- tetragonal FeNi<sub>4</sub>Zn<sub>5</sub> in No. 123: r²SCAN states at the Fermi level per eV per atom of its element (Fe 3d) 0.84, states at the Fermi level per eV per atom of its element (Ni 3d) 0.34, states at the Fermi level per eV per atom of its element (Zn 3d) 0.012
- tetragonal LaAlSi in No. 119: r²SCAN states at the Fermi level per eV per atom of its element (La 5d) 0.28, states at the Fermi level per eV per atom of its element (La 4f) 0.040, states at the Fermi level per eV per atom of its element (Al 3p) 0.083, states at the Fermi level per eV per atom of its element (Si 3p) 0.079
- LaZrIn2 in P4/mmm: r²SCAN states at the Fermi level per eV per atom of its element (La 5d) 0.75, states at the Fermi level per eV per atom of its element (La 4f) 0.15, states at the Fermi level per eV per atom of its element (Zr 4d) 1.42, states at the Fermi level per eV per atom of its element (In 5s) 0.035, states at the Fermi level per eV per atom of its element (In 5p) 0.28
- orthorhombic Zr<sub>3</sub>Ir<sub>2</sub>CuZnGa<sub>2</sub> in No. 38: r²SCAN states at the Fermi level per eV per atom of its element (Zr 4d) 0.60, states at the Fermi level per eV per atom of its element (Ir 5d) 0.54, states at the Fermi level per eV per atom of its element (Cu 3d) 0.086, states at the Fermi level per eV per atom of its element (Zn 3d) 0.009, states at the Fermi level per eV per atom of its element (Ga 4s) 0.041, states at the Fermi level per eV per atom of its element (Ga 4p) 0.35
- cubic Ba<sub>2</sub>HoReO<sub>6</sub> in No. 225: r²SCAN states at the Fermi level per eV per atom of its element (Ba 5d) 0.080, states at the Fermi level per eV per atom of its element (Ho 5d) 0.092, states at the Fermi level per eV per atom of its element (Re 5d) 2.36, states at the Fermi level per eV per atom of its element (O 2p) 0.23
- orthorhombic U<sub>2</sub>Co<sub>3</sub>Si<sub>5</sub> in No. 72: r²SCAN states at the Fermi level per eV per atom of its element (U 6d) 0.14, states at the Fermi level per eV per atom of its element (U 5f) 0.93, states at the Fermi level per eV per atom of its element (Co 3d) 0.28, states at the Fermi level per eV per atom of its element (Si 3p) 0.082
- tetragonal ZrNiAl<sub>5</sub> in No. 123: r²SCAN states at the Fermi level per eV per atom of its element (Zr 4d) 0.61, states at the Fermi level per eV per atom of its element (Ni 3d) 0.26, states at the Fermi level per eV per atom of its element (Al 3p) 0.19
- triclinic Ag<sub>4</sub>Al<sub>5</sub> in No. 2: r²SCAN states at the Fermi level per eV per atom of its element (Ag 4d) 0.057, states at the Fermi level per eV per atom of its element (Al 3p) 0.26
- CaScBi in I4/mmm: r2SCAN+rVV10 states at the Fermi level per eV per atom of its element (Ca 3d) 0.27, states at the Fermi level per eV per atom of its element (Sc 3d) 0.92, states at the Fermi level per eV per atom of its element (Bi 6s) 0.004, states at the Fermi level per eV per atom of its element (Bi 6p) 0.055
- orthorhombic NbPdCu<sub>2</sub> in No. 59: r²SCAN states at the Fermi level per eV per atom of its element (Nb 4d) 1.29, states at the Fermi level per eV per atom of its element (Pd 4d) 0.23, states at the Fermi level per eV per atom of its element (Cu 3d) 0.12
- antiperovskite Tb<sub>3</sub>InN: r²SCAN states at the Fermi level per eV per atom of its element (Tb 5d) 0.56, states at the Fermi level per eV per atom of its element (In 5s) 0.001, states at the Fermi level per eV per atom of its element (In 5p) 0.011, states at the Fermi level per eV per atom of its element (N 2p) 0.035
- monoclinic Sr<sub>3</sub>Ag<sub>7</sub>Ge<sub>4</sub> in No. 12: r²SCAN states at the Fermi level per eV per atom of its element (Sr 4d) 0.36, states at the Fermi level per eV per atom of its element (Ag 4d) 0.068, states at the Fermi level per eV per atom of its element (Ge 4s) 0.028, states at the Fermi level per eV per atom of its element (Ge 4p) 0.66
- monoclinic Nb<sub>10</sub>C<sub>7</sub> in No. 12: r²SCAN states at the Fermi level per eV per atom of its element (Nb 4d) 0.51, states at the Fermi level per eV per atom of its element (C 2p) 0.072
- Zr2S in Pnnm: r²SCAN states at the Fermi level per eV per atom of its element (Zr 4d) 0.72, states at the Fermi level per eV per atom of its element (S 3p) 0.051
- monoclinic ScPd<sub>2</sub>Cu<sub>3</sub> in No. 15: r²SCAN states at the Fermi level per eV per atom of its element (Sc 3d) 0.59, states at the Fermi level per eV per atom of its element (Pd 4d) 0.14, states at the Fermi level per eV per atom of its element (Cu 3d) 0.10
- tetragonal MoCo<sub>2</sub>Ru in No. 123: r²SCAN states at the Fermi level per eV per atom of its element (Mo 4d) 0.40, states at the Fermi level per eV per atom of its element (Co 3d) 0.63, states at the Fermi level per eV per atom of its element (Ru 4d) 0.55
- tetragonal Ca<sub>2</sub>Zn<sub>3</sub>AlGe<sub>4</sub> in No. 115: r²SCAN states at the Fermi level per eV per atom of its element (Ca 3d) 0.12, states at the Fermi level per eV per atom of its element (Zn 3d) 0.007, states at the Fermi level per eV per atom of its element (Al 3p) 0.13, states at the Fermi level per eV per atom of its element (Ge 4s) 0.044, states at the Fermi level per eV per atom of its element (Ge 4p) 0.16
- trigonal BaSrAu<sub>2</sub>As<sub>2</sub> in No. 164: r2SCAN+rVV10 states at the Fermi level per eV per atom of its element (Ba 5d) 0.014, states at the Fermi level per eV per atom of its element (Sr 4d) 0.009, states at the Fermi level per eV per atom of its element (Au 5d) 0.017, states at the Fermi level per eV per atom of its element (As 4s) 0.003, states at the Fermi level per eV per atom of its element (As 4p) 0.053
- LaNi4Zn8 in I4/mmm: r²SCAN states at the Fermi level per eV per atom of its element (La 5d) 1.50, states at the Fermi level per eV per atom of its element (La 4f) 0.076, states at the Fermi level per eV per atom of its element (Ni 3d) 0.67, states at the Fermi level per eV per atom of its element (Zn 3d) 0.016
- Sc2PdAl in P4/mmm: r²SCAN states at the Fermi level per eV per atom of its element (Sc 3d) 0.47, states at the Fermi level per eV per atom of its element (Pd 4d) 0.17, states at the Fermi level per eV per atom of its element (Al 3p) 0.22
- hexagonal Mg<sub>15</sub>Mn in No. 187: r²SCAN states at the Fermi level per eV per atom of its element (Mn 3d) 0.75
- Ta4MnNi in I422: r²SCAN states at the Fermi level per eV per atom of its element (Ta 5d) 0.72, states at the Fermi level per eV per atom of its element (Mn 3d) 0.73, states at the Fermi level per eV per atom of its element (Ni 3d) 0.40
- tetragonal ScPt<sub>5</sub>Zn<sub>4</sub> in No. 123: r²SCAN states at the Fermi level per eV per atom of its element (Sc 3d) 0.76, states at the Fermi level per eV per atom of its element (Pt 5d) 0.21, states at the Fermi level per eV per atom of its element (Zn 3d) 0.008
- YbZn13 in Fm-3c: r²SCAN states at the Fermi level per eV per atom of its element (Yb 5d) 0.45, states at the Fermi level per eV per atom of its element (Yb 4f) 0.29, states at the Fermi level per eV per atom of its element (Zn 3d) 0.005